Simulation summary

With r2SCAN+rVV10, we obtain for the hexagonal Zr(0001)/hexagonal WS₂(0001) interface, coincidence cell 2 a minimum distance across the interface d_min of 2.58 Å and an interface dipole potential step ΔV of -0.133 eV.

With r2SCAN+rVV10, we obtain for the hexagonal Pt₂B(0001)/monoclinic HfZrO₄(102) [ferroelectric hafnia (210)] interface a minimum distance across the interface d_min of 2.04 Å and an interface dipole potential step ΔV of 0.910 eV.

With r2SCAN+rVV10, we obtain for the hexagonal LiPd(101̄1)/tetragonal BAsO₄(100) interface a minimum distance across the interface d_min of 1.79 Å and an interface dipole potential step ΔV of -2.05 eV.

With r2SCAN+rVV10, we obtain for the CsCl-type YAg(110)/orthorhombic LaYO₃(001) interface a minimum distance across the interface d_min of 2.15 Å.

With r2SCAN+rVV10, we obtain for the tetragonal V₈N(100)/rhombohedral LaAlO₃(112̄0) interface a minimum distance across the interface d_min of 1.97 Å and an interface dipole potential step ΔV of 1.52 eV.

Calculations on the face-centered cubic Pt(111)/cubic ZrO₂(111) interface with r2SCAN+rVV10 yield a minimum distance across the interface d_min of 2.15 Å and an interface dipole potential step ΔV of 0.548 eV.

Calculations on Fm-3m Al(100) on I-42m Cu2CdSnS4(001) with r2SCAN+rVV10 yield a minimum distance across the interface d_min of 2.50 Å and an interface dipole potential step ΔV of -0.139 eV.

Calculations on the face-centered cubic Au(100)/monoclinic ZrO₂(110) interface with r2SCAN+rVV10 yield a minimum distance across the interface d_min of 2.37 Å and an interface dipole potential step ΔV of 0.943 eV.

Calculations on the W5Si3-type V₅Si₃(100)/cubic CaO(100) interface with r2SCAN+rVV10 yield a minimum distance across the interface d_min of 2.02 Å and an interface dipole potential step ΔV of 2.76 eV.

Calculations on the face-centered cubic Al(111)/C-type Lu₂Si₂O₇(010) interface, coincidence cell 3 with r2SCAN+rVV10 yield a minimum distance across the interface d_min of 1.85 Å and an interface dipole potential step ΔV of 2.56 eV.

Calculations on the hexagonal Ti(0001)/GaSe(0001) (P6₃/mmc) interface with r2SCAN+rVV10 yield a minimum distance across the interface d_min of 2.39 Å and an interface dipole potential step ΔV of -0.518 eV.

With r2SCAN+rVV10, we obtain for Fm-3m NbN(100) on P21/c LaTaO4(001) a minimum distance across the interface d_min of 2.12 Å and an interface dipole potential step ΔV of 0.302 eV.

With r2SCAN+rVV10, we obtain for the body-centered cubic Nb(110)/rhombohedral KLaO₂(101̄4) interface, coincidence cell 3 a minimum distance across the interface d_min of 2.05 Å and an interface dipole potential step ΔV of 4.30 eV.

With r2SCAN+rVV10, we obtain for the orthorhombic MoP₂(111)/rhombohedral Bi₂Te₃(0001) interface a minimum distance across the interface d_min of 2.88 Å and an interface dipole potential step ΔV of 0.425 eV.

Calculations on Fm-3m Cu(100) on Amm2 BaTiO3(100) with r2SCAN+rVV10 yield a minimum distance across the interface d_min of 2.03 Å and an interface dipole potential step ΔV of 0.399 eV.

With r2SCAN+rVV10, we obtain for the face-centered cubic Al(110)/cubic VFeSb(100) interface, coincidence cell 4 a minimum distance across the interface d_min of 2.48 Å and an interface dipole potential step ΔV of 0.297 eV.

Calculations on Fm-3m Ag(110) on Pnma SrGd2O4(001) with r2SCAN+rVV10 yield a minimum distance across the interface d_min of 2.22 Å and an interface dipole potential step ΔV of 0.951 eV.

Calculations on 6H SiC(10-10) on I-42d CuAlS2(101) with r2SCAN+rVV10 yield a minimum distance across the interface d_min of 1.87 Å and an interface dipole potential step ΔV of -0.0864 eV.

Calculations on the face-centered cubic Rh(100)/cubic SrO(100) interface with r2SCAN+rVV10 yield a minimum distance across the interface d_min of 2.27 Å and an interface dipole potential step ΔV of 3.53 eV.

With r2SCAN+rVV10, we obtain for the tetragonal Hf₂Si(101)/cubic AlAs(110) interface a minimum distance across the interface d_min of 2.50 Å and an interface dipole potential step ΔV of -1.24 eV.

With r2SCAN+rVV10, we obtain for C2/c Pd5B2(100) on C2/c SnNb2O6(100) a minimum distance across the interface d_min of 2.29 Å and an interface dipole potential step ΔV of 0.597 eV.

Calculations on P63/mmc Tb(0001) on C2/m Sc2Si2O7(010), fit 2 with r2SCAN+rVV10 yield a minimum distance across the interface d_min of 2.25 Å and an interface dipole potential step ΔV of 1.30 eV.

Calculations on the inverse perovskite Ti₃AlN(110)/rhombohedral TlBiS₂(101̄4) interface with r2SCAN+rVV10 yield a minimum distance across the interface d_min of 2.29 Å and an interface dipole potential step ΔV of -0.545 eV.

With r2SCAN+rVV10, we obtain for Pnnm CuSe2(010) on P63/mmc LiNbO2(0001) a minimum distance across the interface d_min of 2.46 Å and an interface dipole potential step ΔV of 3.56 eV.